First-principles data

When an O atom (neighbours Zn at 1.99 Å (which has 4 O), Zn at 2.01 Å (4 O), Zn at 2.01 Å (4 O), In at 2.08 Å (4 O); 2.63 Å from the defect) at an O vacancy (charge 0; the missing O was bonded to 2 In and 1 Zn; nearest metals In at 1.6 Å, Zn at 1.6 Å, In at 2.1 Å, Zn at 2.9 Å and Zn at 3.2 Å) in indium zinc oxide (amorphous, 1 In per 2 Zn) is calculated with r²SCAN with half a core hole (remark: such values missed their lab check; a learned potential made the glass), the shift of the onset of the O K-edge absorption (relative to the same atom without the defect) is -1.05 eV and the shift of the centroid of the O K-edge absorption (relative to the same atom without the defect) is -0.29 eV.

When an O atom (of a hydroxyl; neighbours Ga at 1.86 Å (which has 4 O), Ga at 2.04 Å (5 O); H at 1.007 Å; 1.01 Å from the defect) at interstitial H (charge +1; as a hydroxyl; nearest metals Ga at 2.3 Å, Ga at 2.5 Å, Zn at 2.6 Å, Ga at 2.6 Å and Zn at 3.1 Å) in gallium zinc oxide (amorphous, 5 Ga per 1 Zn) is calculated with r²SCAN with half a core hole (remark: such values missed their lab check; a learned potential made the glass), the shift of the onset of the O K-edge absorption (relative to the same atom without the defect) is 1.79 eV and the shift of the centroid of the O K-edge absorption (relative to the same atom without the defect) is 1.66 eV.

We ran r²SCAN with a full core hole on an O atom (neighbours Ga at 1.95 Å (which has 4 O), Ga at 1.98 Å (5 O), Ga at 2.01 Å (5 O), Ga at 2.27 Å (5 O); 3.87 Å from the defect) at an O vacancy (charge +2; the missing O was bonded to 1 In and 2 Ga; nearest metals Ga at 2.4 Å, Ga at 2.6 Å, In at 2.6 Å, In at 3.0 Å and Ga at 3.1 Å) in indium gallium oxide (amorphous, 1 In per 5 Ga) (remark: such values missed their lab check; a learned potential made the glass; includes a lasting rearrangement of the glass) and found that its shift of the onset of the O K-edge absorption (relative to the same atom without the defect) is 0.43 eV and its shift of the centroid of the O K-edge absorption (relative to the same atom without the defect) is -0.58 eV.

When an O atom (of a hydroxyl; neighbours Zn at 2.04 Å (which has 4 O), Zn at 2.05 Å (4 O), In at 2.21 Å (6 O); H at 1.005 Å; 1.01 Å from the defect) at interstitial H (charge +1; as a hydroxyl; nearest metals Zn at 2.3 Å, Zn at 2.4 Å, In at 2.7 Å, Zn at 2.9 Å and Zn at 3.2 Å) in indium zinc oxide (amorphous, 1 In per 3 Zn) is calculated with r²SCAN with half a core hole (remark: such values missed their lab check; a learned potential made the glass; includes a lasting rearrangement of the glass), the shift of the onset of the O K-edge absorption (relative to the same atom without the defect) is 1.77 eV and the shift of the centroid of the O K-edge absorption (relative to the same atom without the defect) is 1.75 eV.

When an O atom (neighbours In at 2.04 Å (which has 5 O), In at 2.10 Å (5 O), In at 2.10 Å (5 O); 3.03 Å from the defect) at an O vacancy (charge +2; the missing O was bonded to 4 In and 1 Zn; nearest metals Zn at 2.3 Å, In at 2.4 Å, In at 2.4 Å, In at 2.5 Å and In at 2.8 Å) in indium zinc oxide (amorphous, 2 In per 1 Zn) is calculated with r²SCAN with a full core hole (remark: such values missed their lab check; a learned potential made the glass; includes a lasting rearrangement of the glass), the shift of the onset of the O K-edge absorption (relative to the same atom without the defect) is -0.59 eV and the shift of the centroid of the O K-edge absorption (relative to the same atom without the defect) is 0.13 eV.

We ran LAK with a full core hole on r²SCAN geometries on an O atom (neighbours Ga at 1.98 Å (which has 4 O), Zn at 2.11 Å (4 O), In at 2.12 Å (5 O), Ga at 2.22 Å (5 O); 2.39 Å from the defect) at an O vacancy (charge 0; the missing O was bonded to 3 In and 1 Ga; nearest metals In at 1.5 Å, Ga at 1.8 Å, In at 2.3 Å, In at 2.4 Å and Zn at 3.0 Å) in amorphous In-Ga-Zn oxide (In:Ga:Zn = 3:1:2) (remark: such values missed their lab check; a learned potential made the glass; it may ionize in a larger cell) and found that its shift of the onset of the O K-edge absorption (relative to the same atom without the defect) is -0.83 eV and its shift of the centroid of the O K-edge absorption (relative to the same atom without the defect) is -0.23 eV.

We ran LAK with a full core hole on r²SCAN geometries on an O atom (neighbours Ga at 1.88 Å (which has 4 O), Ga at 1.91 Å (4 O), Zn at 2.06 Å (4 O), Zn at 2.40 Å (4 O); 2.29 Å from the defect) at an O vacancy (charge 0; the missing O was bonded to 1 In, 1 Ga and 1 Zn; nearest metals Zn at 2.2 Å, In at 2.2 Å, Ga at 2.6 Å, Zn at 3.2 Å and Zn at 3.3 Å) in low-density amorphous InGaZnO4 (5.53 g/cm³) (remark: such values missed their lab check; a learned potential made the glass; it may ionize in a larger cell) and found that its shift of the onset of the O K-edge absorption (relative to the same atom without the defect) is -0.02 eV and its shift of the centroid of the O K-edge absorption (relative to the same atom without the defect) is -0.24 eV.

When an O atom (of a hydroxyl; neighbours Zn at 2.00 Å (which has 4 O), Zn at 2.05 Å (4 O), Zn at 2.34 Å (5 O); H at 0.981 Å; 0.98 Å from the defect) at interstitial H (charge +1; as a hydroxyl; nearest metals Zn at 2.3 Å, Zn at 2.4 Å, Ga at 2.6 Å, Zn at 2.7 Å and Zn at 3.1 Å) in amorphous Ga-Zn oxide (Ga:Zn = 1:2) is calculated with LAK with a full core hole on r²SCAN geometries (remark: such values missed their lab check; a learned potential made the glass; includes a lasting rearrangement of the glass), the shift of the onset of the O K-edge absorption (relative to the same atom without the defect) is 1.50 eV and the shift of the centroid of the O K-edge absorption (relative to the same atom without the defect) is 0.76 eV.

When an O atom (neighbours Ga at 1.89 Å (which has 5 O), Ga at 2.07 Å (5 O), In at 2.09 Å (5 O), In at 2.22 Å (6 O); 3.97 Å from the defect) at an O vacancy (charge +2; the missing O was bonded to 2 In and 1 Ga; nearest metals Ga at 2.1 Å, In at 2.4 Å, In at 2.7 Å, Ga at 3.0 Å and Ga at 3.4 Å) in indium gallium oxide (amorphous, 1 In per 2 Ga) is calculated with LAK with a full core hole on r²SCAN geometries (remark: such values missed their lab check; a learned potential made the glass), the shift of the onset of the O K-edge absorption (relative to the same atom without the defect) is 0.72 eV and the shift of the centroid of the O K-edge absorption (relative to the same atom without the defect) is 0.48 eV.

When an O atom (neighbours Ga at 1.81 Å (which has 4 O), Zn at 1.87 Å (3 O), Zn at 1.93 Å (4 O); 3.08 Å from the defect) at an O vacancy (charge +2; the missing O was bonded to 3 Ga; nearest metals Ga at 1.8 Å, Ga at 2.2 Å, Ga at 2.5 Å, Zn at 2.9 Å and Zn at 3.8 Å) in gallium zinc oxide (amorphous, 1 Ga per 1 Zn) is calculated with r²SCAN with half a core hole (remark: such values missed their lab check; a learned potential made the glass; includes a lasting rearrangement of the glass), the shift of the onset of the O K-edge absorption (relative to the same atom without the defect) is -0.10 eV and the shift of the centroid of the O K-edge absorption (relative to the same atom without the defect) is 0.09 eV.

We ran r²SCAN with half a core hole on an O atom (of a hydroxyl; neighbours Ga at 1.87 Å (which has 4 O), Ga at 1.89 Å (5 O); H at 1.016 Å; 1.02 Å from the defect) at interstitial H (charge +1; as a hydroxyl; nearest metals Ga at 2.3 Å, Ga at 2.6 Å, In at 2.7 Å, Ga at 2.8 Å and In at 3.0 Å) in non-crystalline In–Ga–Zn oxide with [In]:[Ga]:[Zn] = 1:2:1 (remark: such values missed their lab check; a learned potential made the glass) and found that its shift of the onset of the O K-edge absorption (relative to the same atom without the defect) is 1.68 eV and its shift of the centroid of the O K-edge absorption (relative to the same atom without the defect) is 1.37 eV.

We ran r²SCAN with a full core hole on an O atom (neighbours Ga at 1.81 Å (which has 4 O), Ga at 1.82 Å (4 O), Ga at 1.92 Å (3 O); 3.01 Å from the defect) at an O vacancy (charge 0; the missing O was bonded to 3 Ga; nearest metals Ga at 1.6 Å, Ga at 1.6 Å, Ga at 2.7 Å, Ga at 3.1 Å and Ga at 3.6 Å) in amorphous Ga2O3 (remark: such values missed their lab check; a learned potential made the glass) and found that its shift of the onset of the O K-edge absorption (relative to the same atom without the defect) is -0.47 eV and its shift of the centroid of the O K-edge absorption (relative to the same atom without the defect) is 0.14 eV.

When an O atom (of a hydroxyl; neighbours Zn at 2.09 Å (which has 4 O), In at 2.16 Å (6 O), Zn at 2.18 Å (6 O); H at 0.977 Å; 0.98 Å from the defect) at interstitial H (charge +1; as a hydroxyl; nearest metals Zn at 2.4 Å, Zn at 2.6 Å, In at 2.7 Å, In at 2.7 Å and In at 2.8 Å) in non-crystalline In–Ga–Zn oxide with [In]:[Ga]:[Zn] = 2:2:1 is calculated with LAK with a full core hole on r²SCAN geometries (remark: such values missed their lab check; a learned potential made the glass), the shift of the onset of the O K-edge absorption (relative to the same atom without the defect) is 2.25 eV and the shift of the centroid of the O K-edge absorption (relative to the same atom without the defect) is 0.72 eV.

When an O atom (neighbours Ga at 1.83 Å (which has 4 O), Ga at 1.93 Å (4 O), Ga at 2.11 Å (5 O); 1.51 Å from the defect) at an O vacancy (charge +2; the missing O was bonded to 3 Ga; nearest metals Ga at 1.9 Å, Ga at 1.9 Å, Ga at 2.1 Å, Ga at 3.2 Å and Zn at 3.5 Å) in gallium zinc oxide (amorphous, 2 Ga per 1 Zn) is calculated with LAK with a full core hole on r²SCAN geometries (remark: such values missed their lab check; a learned potential made the glass; includes a lasting rearrangement of the glass), the shift of the onset of the O K-edge absorption (relative to the same atom without the defect) is 0.11 eV and the shift of the centroid of the O K-edge absorption (relative to the same atom without the defect) is -0.99 eV.

When an O atom (neighbours Zn at 1.97 Å (which has 4 O), Zn at 2.01 Å (4 O), Zn at 2.01 Å (4 O), Zn at 2.10 Å (4 O); 2.02 Å from the defect) at an O vacancy (charge +2; the missing O was bonded to 4 Zn; nearest metals Zn at 1.9 Å, Zn at 2.0 Å, Zn at 2.1 Å, Zn at 2.9 Å and Zn at 3.3 Å) in indium zinc oxide (amorphous, 1 In per 5 Zn) is calculated with r²SCAN with a full core hole (remark: such values missed their lab check; a learned potential made the glass), the shift of the onset of the O K-edge absorption (relative to the same atom without the defect) is 0.48 eV and the shift of the centroid of the O K-edge absorption (relative to the same atom without the defect) is -0.16 eV.

When an O atom (neighbours In at 2.04 Å (which has 5 O), In at 2.12 Å (5 O), In at 2.27 Å (6 O), Zn at 2.35 Å (5 O); 2.58 Å from the defect) at an O vacancy (charge +2; the missing O was bonded to 3 In and 1 Zn; nearest metals Zn at 2.1 Å, In at 2.4 Å, In at 2.5 Å, In at 2.6 Å and In at 3.1 Å) in amorphous In-Zn oxide (In:Zn = 5:1) is calculated with r²SCAN with a full core hole (remark: such values missed their lab check; a learned potential made the glass), the shift of the onset of the O K-edge absorption (relative to the same atom without the defect) is -0.26 eV and the shift of the centroid of the O K-edge absorption (relative to the same atom without the defect) is -0.22 eV.

We ran LAK with a full core hole on r²SCAN geometries on a hydroxyl's O at interstitial H (charge +1) in non-crystalline In–Ga–Zn oxide with [In]:[Ga]:[Zn] = 3:2:1 (remark: such values missed their lab check; a learned potential made the glass; some sites include a lasting rearrangement of the glass) and found that its shift of the onset of the O K-edge absorption (relative to the same atom without the defect, mean over the 8 sites where it's bonded to 2 In and 1 Ga) is 2.12 eV, its shift of the onset of the O K-edge absorption (relative to the same atom without the defect, mean over the 4 sites where it's bonded to 2 In and 1 Zn) is 1.87 eV, its shift of the onset of the O K-edge absorption (relative to the same atom without the defect, mean over the 5 sites where it's bonded to 1 In and 1 Ga) is 1.90 eV, its shift of the centroid of the O K-edge absorption (relative to the same atom without the defect, mean over 32 sites) is 0.95 eV, its shift of the centroid of the O K-edge absorption (relative to the same atom without the defect, lowest of 32 sites) is 0.49 eV and its shift of the centroid of the O K-edge absorption (relative to the same atom without the defect, highest of 32 sites) is 1.58 eV.

When an O atom (neighbours Zn at 2.04 Å (which has 5 O), In at 2.11 Å (6 O), In at 2.18 Å (3 O), In at 2.23 Å (6 O); 3.4 Å from the defect) at an O vacancy (charge 0; the missing O was bonded to 2 In and 2 Zn; nearest metals In at 1.4 Å, Zn at 1.7 Å, In at 2.6 Å, Zn at 2.7 Å and Zn at 3.0 Å) in amorphous In-Zn oxide (In:Zn = 1:1) is calculated with r²SCAN with half a core hole (remark: such values missed their lab check; a learned potential made the glass; it may ionize in a larger cell), the shift of the onset of the O K-edge absorption (relative to the same atom without the defect) is -0.32 eV and the shift of the centroid of the O K-edge absorption (relative to the same atom without the defect) is 0.08 eV.

We ran r²SCAN with a full core hole on an O atom (neighbours Ga at 1.88 Å (which has 4 O), Zn at 2.14 Å (4 O), In at 2.14 Å (5 O), In at 2.18 Å (6 O); 2.6 Å from the defect) at an O vacancy (charge 0; the missing O was bonded to 2 In and 2 Zn; nearest metals Zn at 1.4 Å, Zn at 1.5 Å, In at 2.4 Å, In at 2.6 Å and Zn at 3.6 Å) in amorphous In-Ga-Zn oxide (In:Ga:Zn = 3:1:1) (remark: such values missed their lab check; a learned potential made the glass) and found that its shift of the onset of the O K-edge absorption (relative to the same atom without the defect) is -0.34 eV and its shift of the centroid of the O K-edge absorption (relative to the same atom without the defect) is -0.06 eV.

When an O atom (neighbours Ga at 1.87 Å (which has 4 O), Ga at 1.92 Å (4 O), Ga at 2.12 Å (5 O); 3.95 Å from the defect) at an O vacancy (charge +2; the missing O was bonded to 1 In and 2 Ga; nearest metals Ga at 2.4 Å, In at 2.5 Å, Ga at 2.9 Å, Ga at 2.9 Å and Ga at 3.3 Å) in non-crystalline In–Ga–Zn oxide with [In]:[Ga]:[Zn] = 1:4:1 is calculated with LAK with a full core hole on r²SCAN geometries (remark: such values missed their lab check; a learned potential made the glass), the shift of the onset of the O K-edge absorption (relative to the same atom without the defect) is -0.77 eV and the shift of the centroid of the O K-edge absorption (relative to the same atom without the defect) is -0.25 eV.

When an O atom (neighbours In at 2.10 Å (which has 4 O), In at 2.17 Å (4 O), In at 2.18 Å (6 O), In at 2.25 Å (7 O); 2.7 Å from the defect) at an O vacancy (charge 0; the missing O was bonded to 4 In; nearest metals In at 1.7 Å, In at 2.2 Å, In at 2.4 Å, In at 2.8 Å and In at 3.3 Å) in indium gallium oxide (amorphous, 3 In per 1 Ga) is calculated with LAK with a full core hole on r²SCAN geometries (remark: such values missed their lab check; a learned potential made the glass; it may ionize in a larger cell), the shift of the onset of the O K-edge absorption (relative to the same atom without the defect) is -0.73 eV and the shift of the centroid of the O K-edge absorption (relative to the same atom without the defect) is -0.12 eV.

When an O atom (neighbours Zn at 1.98 Å (which has 4 O), In at 2.05 Å (4 O), In at 2.22 Å (6 O); 2.28 Å from the defect) at an O vacancy (charge +2; the missing O was bonded to 3 In and 1 Zn; nearest metals Zn at 2.1 Å, In at 2.2 Å, In at 2.4 Å, In at 2.6 Å and In at 3.5 Å) in non-crystalline In–Ga–Zn oxide with [In]:[Ga]:[Zn] = 2:1:3 is calculated with r²SCAN with a full core hole (remark: such values missed their lab check; a learned potential made the glass; includes a lasting rearrangement of the glass), the shift of the onset of the O K-edge absorption (relative to the same atom without the defect) is -0.08 eV and the shift of the centroid of the O K-edge absorption (relative to the same atom without the defect) is -0.23 eV.

We ran r²SCAN with a full core hole on an O atom (neighbours Ga at 1.92 Å (which has 3 O), In at 2.15 Å (5 O), In at 2.23 Å (6 O), In at 2.39 Å (6 O); 3.2 Å from the defect) at an O vacancy (charge 0; the missing O was bonded to 1 In, 1 Ga and 1 Zn; nearest metals Ga at 1.5 Å, In at 1.9 Å, Zn at 2.5 Å, Ga at 3.4 Å and Zn at 3.5 Å) in non-crystalline In–Ga–Zn oxide with [In]:[Ga]:[Zn] = 2:1:1 (remark: such values missed their lab check; a learned potential made the glass) and found that its shift of the onset of the O K-edge absorption (relative to the same atom without the defect) is -0.16 eV and its shift of the centroid of the O K-edge absorption (relative to the same atom without the defect) is 0.04 eV.

We ran LAK with a full core hole on r²SCAN geometries on an O atom (of a hydroxyl; neighbours Zn at 1.99 Å (which has 4 O), Ga at 2.01 Å (4 O), Zn at 2.25 Å (4 O); H at 0.992 Å; 0.99 Å from the defect) at interstitial H (charge +1; as a hydroxyl; nearest metals Zn at 2.4 Å, Ga at 2.4 Å, Zn at 2.6 Å, In at 2.7 Å and Ga at 3.3 Å) in non-crystalline In–Ga–Zn oxide with [In]:[Ga]:[Zn] = 1:1:4 (remark: such values missed their lab check; a learned potential made the glass; includes a lasting rearrangement of the glass) and found that its shift of the onset of the O K-edge absorption (relative to the same atom without the defect) is 1.98 eV and its shift of the centroid of the O K-edge absorption (relative to the same atom without the defect) is 0.76 eV.

We ran LAK with a full core hole on r²SCAN geometries on an O atom (of a hydroxyl; neighbours In at 2.23 Å (which has 6 O), In at 2.30 Å (6 O), In at 2.48 Å (6 O); H at 0.974 Å; 0.97 Å from the defect) at interstitial H (charge +1; as a hydroxyl; nearest metals In at 2.6 Å, Zn at 2.7 Å, In at 2.8 Å, In at 2.8 Å and Ga at 2.9 Å) in non-crystalline In–Ga–Zn oxide with [In]:[Ga]:[Zn] = 5:1:6 (remark: such values missed their lab check; a learned potential made the glass) and found that its shift of the onset of the O K-edge absorption (relative to the same atom without the defect) is 2.13 eV and its shift of the centroid of the O K-edge absorption (relative to the same atom without the defect) is 0.84 eV.

We ran r²SCAN with a full core hole on an O atom (neighbours In at 2.17 Å (which has 6 O), In at 2.19 Å (6 O), In at 2.35 Å (6 O), In at 2.40 Å (5 O); 3.86 Å from the defect) at an O vacancy (charge 0; the missing O was bonded to 4 In; nearest metals In at 1.8 Å, In at 2.0 Å, In at 2.4 Å, In at 2.7 Å and In at 3.6 Å) in non-crystalline In–Ga–Zn oxide with [In]:[Ga]:[Zn] = 4:1:1 (remark: such values missed their lab check; a learned potential made the glass; it may ionize in a larger cell) and found that its shift of the onset of the O K-edge absorption (relative to the same atom without the defect) is 0.06 eV and its shift of the centroid of the O K-edge absorption (relative to the same atom without the defect) is -0.27 eV.

When an O atom (of a hydroxyl; neighbours Zn at 2.05 Å (which has 4 O), Zn at 2.06 Å (4 O), Zn at 2.09 Å (4 O); H at 1.005 Å; 1.0 Å from the defect) at interstitial H (charge +1; as a hydroxyl; nearest metals Zn at 2.3 Å, Zn at 2.4 Å, Zn at 2.8 Å, Zn at 2.9 Å and In at 2.9 Å) in non-crystalline In–Ga–Zn oxide with [In]:[Ga]:[Zn] = 1:3:6 is calculated with r²SCAN with a full core hole (remark: such values missed their lab check; a learned potential made the glass), the shift of the onset of the O K-edge absorption (relative to the same atom without the defect) is 1.58 eV and the shift of the centroid of the O K-edge absorption (relative to the same atom without the defect) is 0.93 eV.

When an O atom (of a hydroxyl; neighbours In at 2.10 Å (which has 5 O), In at 2.20 Å (6 O); H at 1.008 Å; 1.01 Å from the defect) at interstitial H (charge +1; as a hydroxyl; nearest metals Zn at 2.5 Å, In at 2.6 Å, In at 2.7 Å, Zn at 2.9 Å and In at 3.1 Å) in non-crystalline In–Ga–Zn oxide with [In]:[Ga]:[Zn] = 2:1:2 is calculated with r²SCAN with a full core hole (remark: such values missed their lab check; a learned potential made the glass), the shift of the onset of the O K-edge absorption (relative to the same atom without the defect) is 1.40 eV and the shift of the centroid of the O K-edge absorption (relative to the same atom without the defect) is 1.18 eV.

When an O atom (neighbours Ga at 1.79 Å (which has 4 O), In at 2.04 Å (5 O), In at 2.27 Å (4 O); 3.27 Å from the defect) at an O vacancy (charge 0; the missing O was bonded to 2 In and 1 Ga; nearest metals In at 1.7 Å, In at 1.9 Å, Ga at 2.0 Å, In at 3.6 Å and In at 3.8 Å) in indium gallium oxide (amorphous, 2 In per 1 Ga) is calculated with r²SCAN with half a core hole (remark: such values missed their lab check; a learned potential made the glass), the shift of the onset of the O K-edge absorption (relative to the same atom without the defect) is -0.71 eV and the shift of the centroid of the O K-edge absorption (relative to the same atom without the defect) is -0.04 eV.

When an O atom (of a hydroxyl; neighbours Ga at 2.11 Å (which has 6 O), In at 2.18 Å (6 O), In at 2.51 Å (6 O); H at 1.008 Å; 1.01 Å from the defect) at interstitial H (charge +1; as a hydroxyl; nearest metals Ga at 2.5 Å, In at 2.5 Å, In at 2.6 Å, Ga at 2.7 Å and In at 2.8 Å) in non-crystalline In–Ga–Zn oxide with [In]:[Ga]:[Zn] = 4:2:3 is calculated with r²SCAN with a full core hole (remark: such values missed their lab check; a learned potential made the glass), the shift of the onset of the O K-edge absorption (relative to the same atom without the defect) is 1.42 eV and the shift of the centroid of the O K-edge absorption (relative to the same atom without the defect) is 0.97 eV.

When an O atom (neighbours Ga at 1.92 Å (which has 4 O), In at 2.15 Å (5 O), In at 2.25 Å (6 O), In at 2.34 Å (6 O); 3.96 Å from the defect) at an O vacancy (charge +2; the missing O was bonded to 1 In and 2 Ga; nearest metals Ga at 2.1 Å, In at 2.3 Å, Ga at 2.4 Å, Ga at 3.0 Å and In at 3.5 Å) in indium gallium oxide (amorphous, 1 In per 1 Ga) is calculated with r²SCAN with a full core hole (remark: such values missed their lab check; a learned potential made the glass), the shift of the onset of the O K-edge absorption (relative to the same atom without the defect) is 0.49 eV and the shift of the centroid of the O K-edge absorption (relative to the same atom without the defect) is -0.25 eV.